Calculated properties

| Compound | Symmetry | System | Theory | Remark | Result |
|---|---|---|---|---|---|
| clean Mo(110) | - | surface Mo atom (bonded to 10 Mo, and to 2 C and Pt of the adsorbate; 0.1 Å above the adsorbate-free surface's top heavy atom) beside intact adsorbed Pt(MeCp)Me3, adsorbed at an areal density of 0.89/nm² | PBEsol ΔSCF on r²SCAN+rVV10 geometries | its lab check passed, but had no case like this; partly dissociated, with a bond stretched by over 18% | BE(Mo 3d5/2) relative to the Fermi edge with single-line experimental calibration 227.96 eV; binding energy offset of the molybdenum 3d5/2 photoemission peak from the substrate's own peak 0.06 eV |
| monoclinic ZrO2 | P2_1/c | strontium–chlorine complex (Sr_Zr–Cl_O), charge -2, spin 1/2, on the O site with 3 Zr at a mean 2.09 Å, about C1 symmetry, nucleus: Cl with 2 Zr at 2.45 to 2.49 Å, 2 O at 2.60 to 2.68 Å and 1 Sr at 2.74 Å, part of the defect, 2.49 Å from the atom with the most spin | DD-PBE0 on HSE06 geometries | - | N↑ − N↓ in the atom's Voronoi cell 0.013 electrons |
| splitting of CH2CCHC* into CH2C* and CHC* on the (111) face of iridium with preadsorbed oxygen at 3.9 × 10¹⁴ cm⁻² | - | 1.03 nm² surface supercell | optB88-vdW//rev-vdW-DF2 | the same calculation in rev-vdW-DF2 missed its lab check on clean surfaces' barriers | transition-state energy relative to the adsorbed reactant 1.46 eV; Ea of the reverse step, with the products adsorbed apart as the reference 0.89 eV; ΔΔE_TS (covered − clean, each vs. gas phase) 0.36 eV |
| uncoated wurtzite-phase ZnO (10-10) | - | ordered monolayer of the amine C8H19N (R-NH2 → RNH2*, R = octyl), 4.47 molecules/nm², 3 per cell | rev-vdW-DF2 | this kind of calculation missed its lab check | molecular layer thickness, taken as the vertical distance from the uncoated surface's top atom to the layer's top atom, H not counted 9.2 angstrom |